- Ir2FeSi in #123, 193Ir Mössbauer parameters: r2SCAN Ir isomer shift relative to Ir metal -0.22 mm/s
- Mg3Ir in #194, 193Ir Mössbauer parameters: r2SCAN Ir isomer shift relative to Ir metal 1.05 mm/s
- La3IrSi2 in #62, 193Ir Mössbauer parameters: r2SCAN Ir isomer shift relative to Ir metal 1.24 mm/s
- VIrSi in #187, 193Ir Mössbauer parameters: r2SCAN Ir isomer shift relative to Ir metal 0.57 mm/s
- La2IrPd3Al4 in #115, 193Ir Mössbauer parameters: r2SCAN Ir isomer shift relative to Ir metal 0.78 mm/s
- Y3IrGa5 in #189, 193Ir Mössbauer parameters: r2SCAN Ir isomer shift relative to Ir metal 0.37 mm/s
- Y4Ir2Au in #166, 193Ir Mössbauer parameters: r2SCAN Ir isomer shift relative to Ir metal 2.21 mm/s
- Sr4IrSn8 in Pmm2, 193Ir Mössbauer spectrum: r2SCAN Ir isomer shift relative to Ir metal -0.43 mm/s